Computed values

## orthorhombic KNa2P (Pmmn)
r²SCAN+rVV10 results
electron effective mass: 0.17 m0

## monoclinic Na3PuBr7 (Cm)
r²SCAN+rVV10 results
electron effective mass: 11.00 m0

## CmWN3 (Ama2)
r²SCAN results
electron effective mass: 0.73 m0

## monoclinic NaMn3(HPO4)2(PO4) (C2/c)
r²SCAN+U results
electron effective mass: 0.50 m0

## tetragonal Cd4MnTe4Se (I-4)
r²SCAN+rVV10 results
electron effective mass: 0.16 m0

## Ge4TeSe3 (Pmn21)
r²SCAN+rVV10 results
electron effective mass: 0.41 m0

## monoclinic RaMn(AsO4)2 (C2/m)
r²SCAN+U results
electron effective mass: 14.00 m0

## KCaAlH6 (P312)
r²SCAN results
electron effective mass: 0.57 m0